Simulation summary

formula & space group & case & experimental value & functional & calculated band gap [eV] \\
\hline
InSe & C2/m & ε_[100] = -2%, uniaxial & unstrained InSe (phase not stated): band gap 1.3 eV (298 K, direct, bulk) & HSE06+D3 & 1.8 \\